{"formula": "FrUP2O8", "sg": "P-3m1", "xc": "r²SCAN+U", "volume per atom [Å³ per atom]": 19.5}
{"formula": "AuLaBa2O6", "sg": "Fm-3m", "xc": "r²SCAN", "volume per atom [Å³ per atom]": 15.9}